DFT results

## monoclinic K4IrS4 (C2/m)
PBEsol results
remark: not the ground state
d_avg (K site to first-shell neighbours): 3.530 angstrom